DFT results

* ordered AlP₀.₇₅As₀.₂₅ (Amm2, orthorhombic), +2% biaxial strain in the (001) plane, other dimensions held: DFT (PBE) calculated smallest direct gap 1.482 eV
* BiSbTe₃, ultrathin sheet: HSE06@PBE calculated band gap 1.20 eV
* Ga₂AlP₃ (Cmc2₁, orthorhombic), Cmc21 order with 44% unlike pairs: DFT (PBEsol) lattice constant a 3.843 Å, lattice constant b 19.95 Å, lattice constant c 6.326 Å, density 3.552 g/cm³, mean distance to the nearest neighbour 2.354 Å
* TiWCN (Pmm2, orthorhombic): DFT (PBE) density of states within about 0.2 eV of the Fermi level 0.644 states/eV per atom, mean Fermi velocity 2.490 10⁵ m/s
* rock-salt SnSb (Fm-3m, cubic), +1% uniaxial strain along [001]: DFT-LDA lowest optical phonon at the zone centre (negative if imaginary) 63.47 cm⁻¹
* MgCdZn3S5 (R3m): MACE-MPA-0+D3(BJ) (machine-learned potential) bulk modulus 69 GPa
* MoWO6 (P4mm), -1.6% biaxial strain in the (001) plane: DFT (PBE) lattice constant a 5.245 Å, lattice constant c 4.177 Å, density 5.430 g/cm³, mean distance to the nearest neighbour 1.807 Å, shortest distance from W to its first shell of neighbours 1.749 Å, longest distance from W to its first shell of neighbours 1.895 Å
* TiW (Pm-3m), +0.5% biaxial strain in the (001) plane: DFT (PBEsol) density of states within about 0.2 eV of the Fermi level 1.623 states/eV per atom, mean Fermi velocity 4.568 10⁵ m/s, energy relative to the unstrained cell 0.605 meV/atom, mean in-plane stress, positive in tension 1.091 GPa
* MgScGaO₄ (R3m, rhombohedral), +4.5% uniaxial strain along [0001]: TPSS hole mass (harmonic mean over directions) 2.721 m_e
* TiHfCN (P4/mmm), +0.5% biaxial strain in the (001) plane: DFT (PBE) lattice constant a 3.153 Å, lattice constant c 4.494 Å, density 9.378 g/cm³, mean distance to the nearest neighbour 2.230 Å, shortest distance from Ti to its first shell of neighbours 2.230 Å, longest distance from Ti to its first shell of neighbours 2.247 Å
* Ga₃PAsSb (P3m1, trigonal): DFT (PBE) energy of formation -0.25 eV/atom
* Li₂MgSb (P4/mmm, tetragonal): PBE+D3(BJ) (remark: without LO-TO splitting) top optical phonon 364 cm-1